At the PBEsol level, ZrZnSn (space group #194) shows a lowest optical phonon at the zone centre (negative if imaginary) of 47.85 cm⁻¹.

At the PBEsol level, MgZnSeTe (space group #160) (+1.6% equibiaxial strain in (0001), other strain components zero) shows a lowest optical phonon at the zone centre (negative if imaginary) of 49.13 cm⁻¹.

According to LDA, YBiO2I2 (space group #99) has a lowest optical phonon at the zone centre (negative if imaginary) of 57.79 cm⁻¹.

According to PBEsol, BeZnSeTe (space group #160) (uniaxially strained by +4.5% along [1-100]) has a lowest optical phonon at the zone centre (negative if imaginary) of 59.52 cm⁻¹.

According to MACE-MPA-0 (machine-learned potential), TaSi2C3 (space group #156) (uniaxially strained by +2% along [0001]) has a lowest optical phonon at the zone centre (negative if imaginary) of 111.8 cm⁻¹.

At the PET-MAD-S 1.6 (machine-learned potential) level, NaYSeTe (space group R3m) shows a lowest optical phonon at the zone centre (negative if imaginary) of 104.8 cm⁻¹, a mean lattice thermal conductivity at 300 K of 2.558 W/(m K), a lattice thermal conductivity across the c axis at 300 K of 3.244 W/(m K), a lattice thermal conductivity along the c axis at 300 K of 1.186 W/(m K) and a mean lattice thermal conductivity at 300 K with a single isotope of each element of 2.593 W/(m K).

At the HSE12s level, SrCO3 (space group #160) (+2% strain along [1-100], no Poisson relaxation) shows a lowest optical phonon at the zone centre (negative if imaginary) of 75.67 cm⁻¹.

According to HSE06, CoBiTe (space group #31) has a lowest optical phonon at the zone centre (negative if imaginary) of 85.60 cm⁻¹.

At the PET-OMat-S (machine-learned potential) level, RbKCa2Sb2 (space group #99) shows a lowest optical phonon at the zone centre (negative if imaginary) of 46.48 cm⁻¹, a mean lattice thermal conductivity at 300 K of 0.904 W/(m K), a lattice thermal conductivity across the c axis at 300 K of 1.113 W/(m K), a lattice thermal conductivity along the c axis at 300 K of 0.484 W/(m K) and a mean lattice thermal conductivity at 300 K with a single isotope of each element of 0.915 W/(m K).

According to PBEsol, BeHgGe2P4 (space group #82) has a lowest optical phonon at the zone centre (negative if imaginary) of 72.69 cm⁻¹.

According to PET-OMAD-S (machine-learned potential), CdMgSe2 (space group #26) has a lowest optical phonon at the zone centre (negative if imaginary) of 28.77 cm⁻¹.

At the r²SCAN+D3(BJ) level, Sc3Al2GaN6 (space group #156) shows a lowest optical phonon at the zone centre (negative if imaginary) of 79.30 cm⁻¹, a mean electronic relative permittivity of 5.592, a long-wavelength refractive index (mean over directions) of 2.365 and a birefringence (extraordinary less ordinary index) of -0.025.

At the r2SCAN level, Ta2PtTi3 (space group #166) shows a lowest optical phonon at the zone centre (negative if imaginary) of 69.93 cm⁻¹.

According to PBEsol, ZrTiNb2N2 (space group Pm) has a lowest optical phonon at the zone centre (negative if imaginary) of 148.8 cm⁻¹, an electron-phonon coupling constant λ of 0.296 and an electrons' mean free path at 300 K of 6.269 nm.

According to MACE-MPA-0 (machine-learned potential), VFe2 (space group #71) has a lowest optical phonon at the zone centre (negative if imaginary) of 156.9 cm⁻¹.

According to PBEsol, isoferroplatinum (FePt3) (biaxial ε∥ = -1.6%, (001) plane) (remark: not the ground state) has a lowest optical phonon at the zone centre (negative if imaginary) of 102.6 cm⁻¹.

At the PBEsol level, Ag2CdGeS2Se2 (space group #42) shows a lowest optical phonon at the zone centre (negative if imaginary) of 27.71 cm⁻¹.

At the PET-OMat-S (machine-learned potential) level, YPd2Al3 (space group #191) (biaxial ε∥ = -1.5%, (10-10) plane) shows a lowest optical phonon at the zone centre (negative if imaginary) of 95.26 cm⁻¹.

At the PBEsol level, La4Pd2Zn2BC (space group #139) (uniaxially strained by +2.4% along [100]) shows a lowest optical phonon at the zone centre (negative if imaginary) of -30.43 cm⁻¹.

At the HSE06 level, cubic Laves phase NbCr2 shows a lowest optical phonon at the zone centre (negative if imaginary) of 201.5 cm⁻¹.

At the vdW-DF-cx level, LaNiAs (space group P63/mmc) shows a lowest optical phonon at the zone centre (negative if imaginary) of 58.02 cm⁻¹.

According to optPBE-vdW, ZrSSe (space group #12) has a lowest optical phonon at the zone centre (negative if imaginary) of 56.89 cm⁻¹.

According to PET-OMat-S (machine-learned potential), Ag2Mg2In2TeSe5 (space group #1) has a lowest optical phonon at the zone centre (negative if imaginary) of 27.45 cm⁻¹.

At the MACE-MPA-0 (machine-learned potential) level, Pt3Al (space group Pm-3m) (-0.75% uniaxial strain along [111]) shows a lowest optical phonon at the zone centre (negative if imaginary) of 92.98 cm⁻¹.